DFT results

| formula | symmetry | system | method | remark | result |
|---|---|---|---|---|---|
| trigonal BaBe2ZnB2O6F2 | P-3 | N at the O position, 5.56% N | HSE06 | - | cell length a 4.592 Å; c-axis length 7.832 Å; d$_{avg}$ (doped site to nearest atom) 1.447 Å; relative change in mean atomic volume 0.826 % |
| Sc3MoN4 | P2/c | - | r²SCAN+SOC | - | near-Fermi-level density of states (DOS, window half-width ≈ 0.4 eV) 0.184 states/eV per atom |
| Cs2NaScH6 | - | (110) film, about 9 Å thick | mBEEF | - | valence band maximum below the vacuum level 5.34 eV |
| Mg$_3$Pb$_4$S$_3$Se$_4$ | R3m, no. 160 | neutral lead vacancy (VPb) (site 1 of 4), supercell size: 42 atoms, reference: pure elements | LDA | doubtful: it includes the strain energy of another functional's geometry | E$_{form}$ 1.93 eV |